Calculations on a Ga atom (bonded to 4 O; 3.57 Å from the defect) at an O vacancy holding two H (charge 0; as two H on metals; the missing O was bonded to 1 In, 1 Ga and 1 Zn; nearest metals Ga at 1.7 Å, Zn at 1.8 Å, In at 2.7 Å, Zn at 2.8 Å and In at 3.5 Å) in reduced-density amorphous InGaZnO4 (ρ = 5.24 g cm⁻³) with LAK on r2SCAN geometries (remark: such values missed their lab check; a learned potential made the glass) yield a ⁷¹Ga quadrupole coupling constant (C_Q) of 10.5 MHz.